Computed values

HSE06 gives C on Se's site beside C on Se's site in the same plane in free-standing monolayer 2H-WSe2 (remark: a lower bound, as the guest's own compounds aren't counted; not checked against measurements) a formation energy when neutral (W-rich, with C from graphite) of 4.65 eV and a formation energy when neutral (Se-rich, with C from graphite) of 6.59 eV.

r2SCAN gives the point defect Li_Ga in wurtzite gallium(III) nitride (charge -2, C3v symmetry, local vibrational mode: the 5th highest of 7, mostly of atoms other than the defect's Li, in a phonon gap) a share of the mode's kinetic energy (on a nearby Ga, the lower in share of 2 such) of 0.02.

r2SCAN on HSE06 geometries gives the point defect Re_Ti in rutile (titania) (charge 0, spin 3/2, about D2h symmetry, nucleus: Ti with 6 O at 1.92 to 2.00 Å, 2.99 Å from the atom with the most spin, mean of 2 alike) (remark: hardly checked against measurements for such a metal; the orbital term is left out, and may be large; in a test radical the isotropic part was over 25% off the all-electron value) an axial ⁴⁷Ti hyperfine coupling b (A∥ = a + 2b) of 0.05 MHz.

r2SCAN predicts that AlAs (aluminium arsenide) in F-43m ((111)[11-2] shear at a constant hydrostatic pressure of 8 GPa, other stress components relaxed, stress and strain relative to the hydrostatic state) has a true shear stress (at 1.4% shear strain) of 0.47 GPa, a true shear stress (at 3.5% shear strain) of 1.14 GPa, a true shear stress (at 7% shear strain) of 2.09 GPa, a true shear stress (at 10.5% shear strain) of 2.87 GPa, a true shear stress (at 14% shear strain) of 3.49 GPa and a true shear stress (at 17.5% shear strain) of 3.96 GPa.

rev-vdW-DF2 predicts that the elementary step SiH3CH3* → SiH2CH3* + H* on CoSi(100) (Co/Si termination) precovered with 1.9 ethylcyclopentadienyl (EtCp) per nm² (supercell area of 1.56 nm²) (remark: this method missed its lab check on clean surfaces' barriers; the clean surface's cell may differ in width) has an energy of the transition state less that on the clean surface, both relative to the gas of 0.00 eV.

LAK on r2SCAN geometries gives an O atom (of a hydroxyl; neighbours In at 2.17 Å (which has 6 O), In at 2.25 Å (6 O), In at 2.25 Å (5 O); H at 0.987 Å; 0.99 Å from the defect) at interstitial H (charge +1; as a hydroxyl; nearest metals In at 2.6 Å, In at 2.7 Å, In at 2.7 Å, In at 2.8 Å and In at 2.8 Å) in amorphous In-Zn-O with In:Zn = 5:1 (remark: such values missed their lab check; a learned potential made the glass) a quadrupole coupling C_Q of ¹⁷O of -5.38 MHz and a field-gradient asymmetry η of 0.25.

r2SCAN on rescaled PBEsol geometries predicts that a freestanding (111) thin film (t = 0.68 nm) of Pt (platinum) in Fm-3m (3 layers of atoms, upper face decorated with ordered hydrogen adatoms at an areal density of 7.5 nm⁻²) (remark: this method missed its lab check on elements' work functions) has a work function (mean of the top and bottom faces) of 5.76 eV.

ωB97M-V/SMD//B3LYP-D4 with no outer waters predicts that the aqueous conversion of [Ba(C3H2O4)(OH)(H2O)5]⁻ (distorted capped trigonal prismatic, singlet, ligand bound by 1 carboxyl O) to [Ba(C3H2O4)(OH)(H2O)3]⁻ (pentagonal bipyramidal, singlet, ligand bound by 3 carboxyl O) (balanced by liquid water; ligand, in any protonation state: malonate) (remark: not checked against measurements) has a standard Gibbs energy change at 25 °C of -2.9 kJ/mol.

HSE06 predicts that F on O's site in amorphous Ga-Zn oxide (Ga:Zn = 1:2) (at an O site originally bonded to Zn at 1.95 Å, Zn at 1.97 Å, Zn at 2.00 Å, Zn at 2.02 Å) (remark: a learned potential made the glass; not checked against measurements; one site in one model; one of its charges may have a lower form; includes a lasting rearrangement of the glass) has a transition level below conduction band (+1/-1) of -0.99 eV.

LAK on r2SCAN geometries gives an H atom (of a hydroxyl; nearest O at 0.987 and 1.78 Å; its O has Zn at 1.94 Å (which has 4 O), In at 2.06 Å (5 O)) at interstitial H (charge +1; as a hydroxyl; nearest metals Zn at 2.5 Å, In at 2.7 Å, Zn at 2.7 Å, In at 2.8 Å and In at 3.5 Å) in amorphous InGaZnO_x (In/Ga/Zn molar ratio 2/1/2) (remark: such values missed their lab check, which had only other elements; a learned potential made the glass; includes a lasting rearrangement of the glass) a quadrupole coupling C_Q of ²H of 0.224 MHz and a field-gradient asymmetry η of 0.09.

r2SCAN gives Pb at the coincidence-site interface joining Mo(001) to TiN(001) (solute at the most compressed of the Mo sites, 0.79 nm² of interface per solute, matching 8:9 surface unit cells, rotated 45°, TiN at -0.7% and -0.7% strain) (remark: not checked against measurements; an idealized interface, with no sites tried inside the TiN) a segregation energy from a substitutional site in bulk Mo (negative if bound) of -0.12 eV.

r2SCAN+rVV10 predicts that tetragonal (P42/nmc) ZrO2 with Zn on 3.12% of the cation sites and Mo on 3.12% of the cation sites (stress-free, one quasi-random Zr30ZnMoO64 cell) (remark: this method missed its lab check) has an energy relative to the polar Pca21 phase of 6.1 meV per formula unit.